## LuI₂Br (space group #12)
r2SCAN+rVV10 results
highest vibration at Γ, without the longitudinal shift: 172 cm⁻¹
strongest Raman line between 120 and 400 cm⁻¹: 131 cm⁻¹
scattering efficiency of the strongest Raman line between 120 and 400 cm⁻¹: 259.1 10⁻⁹ per cm and steradian
scattering efficiency of all the Raman lines between 120 and 400 cm⁻¹, longitudinal ones aside: 317.9 10⁻⁹ per cm and steradian
share of the strongest Raman line between 120 and 400 cm⁻¹ in the spectrum's area: 34 %

## Sr₂Ir₃Pt (space group #166)
r2SCAN results
magnetic moment: 0.1 μB/atom

## Pb2MoO4F2 (space group Aea2)
r2SCAN+rVV10 results
calculated least direct gap: 2.72 eV

## Mo₃Al₂Si₄ (space group #21)
r2SCAN results
formation energy: -0.4 eV/atom

## ScPt₂Si (space group #63)
r2SCAN+rVV10 results
formation energy: -1.2 eV/atom

## Li₃TlCl₆ (space group #5)
r2SCAN+rVV10 results
magnetic moment: 0.0 μB/atom

## Cs₄PbSF₄ (space group #8)
r2SCAN results
magnetic moment: 0.0 μB/atom

## NaThTeF₃ (space group #156), wavelength: 1064
crystal optics for second-harmonic generation (r2SCAN's bands, shifted to HSE06's gap) results
walk-off of the best phase-matched direction at 1064 nm: 10.4 degrees
birefringence at 1064 nm: 0.323
shortest phase-matched harmonic: 419 nm

## SrSb₃ (space group #221)
r2SCAN+rVV10, for the best-conducting or the mean polarisation results
energy of the lowest plasmon for the best-conducting or the mean polarisation: 14.51 eV

## IrTe2 (space group C2/m)
r2SCAN results
width of the hyperbolic range of photon energy: 0.07 eV
chroma C*: 3
lightness L*: 75
redness a*: -1
yellowness b*: -2
least plasma energy over polarisations: 1.27 eV

## lead zirconium oxide (space group #161)
DD-r2SCANH with spin-orbit coupling results
excess of the least direct gap over the band gap by DD-r2SCANH: 0.00 eV

## NaGaSeS (space group #46)
r2SCAN+rVV10 results
magnetic moment: 0.0 μB/atom